Computed values

| formula | space group | case | method | remark | result |
|---|---|---|---|---|---|
| MnAl5 | I4/mcm | - | r2SCAN with spin–orbit coupling | - | Mn orbital magnetic moment (spin quantization axis along c) 0.024 μ_B; μ$_{orb}$ of Mn (spins ∥ a) 0.021 μ_B |
| AlGaSb$_2$(001) with a Ti$_2$Cu$_3$ overlayer | - | - | r²SCAN | - | γ$_{int}$ 0.33 J/m² |
| C$_{13}$H$_8$AgF$_3$N$_2$O$_3$S$_2$ | No. 2 | Cl$_{\mathrm{F}}$, 2i site at (0.33, 0.92, 0.91), in equilibrium with the host's decomposition products | r2SCAN+rVV10 with HSE06 band edges | - | defect formation enthalpy with the Fermi energy at midgap 0.58 eV |
| Nb3Fe8Sn | P3m1 | - | r2SCAN with spin–orbit coupling | - | μ$_{orb}$ of Sn (spins ∥ a) 0.005 μ_B |
| Mg$_6$AuGa$_2$ | No. 71 | 197Au Mössbauer effect | r²SCAN | - | quadrupolar splitting for Au 0.59 mm/s; electric field gradient (EFG) V$_{zz}$ at gold nuclei 5.45 ×10²¹ V/m²; electric field gradient asymmetry η at the gold nucleus 0.30 |
| Ag$_7$AuF$_{12}$ | No. 71 | 197Au Mössbauer effect | r²SCAN | - | quadrupolar splitting for Au -1.51 mm/s; electric field gradient (EFG) V$_{zz}$ at gold nuclei -14.1 ×10²¹ V/m²; electric field gradient asymmetry η at the gold nucleus 0.26 |
| F-43m SiGe(110) on F-43m ZnS(110) | - | - | r2SCAN+rVV10 | not checked against measurements | CBO (SiGe relative to ZnS) -0.14 eV |
| Rb$_8$Br$_3$Cl$_4$ | No. 12 | - | r2SCAN+rVV10 | - | electron effective mass at 5° from the normal to the ab plane 1.1 mₑ; electron effective mass perpendicular to that direction 0.69 mₑ |
| RbLi₂Ga₂(BO₃)₃ | P2/c | absolute temperature 300 K | r²SCAN | - | lattice thermal conductivity κ$_L$ of an individual 100 nm crystallite along the a axis 1.9 W/(m K); b-axis κ$_{ph}$ within one 100 nm crystallite 2.2 W/(m K); κ$_L$ along c in a single 100 nm grain 1.5 W/(m K) |
| Nb2Mn3Ge | R-3m | - | r2SCAN with spin–orbit coupling | - | Nb orbital moment for magnetization along [0.12 0.25 1] -0.005 μ_B; Mn orbital moment for magnetization along [0.12 0.25 1] 0.005 μ_B; μ$_{orb}$ of Mn (spins ∥ a) 0.011 μ_B |
| Y$_3$Mg$_3$Pt$_2$Cu | No. 189 | - | r²SCAN | - | electric field gradient (EFG) V$_{zz}$ at platinum nuclei 21.5 ×10²¹ V/m²; electric field gradient asymmetry η at the platinum nucleus 0.00 |
| zinc-blende InN | - | Mn$_{\mathrm{In}}$, chemical potential limit: equilibrium with host decomposition phases | r2SCAN with HSE06 band edges | further charges may be stable | defect formation enthalpy with the Fermi energy at midgap 0.03 eV |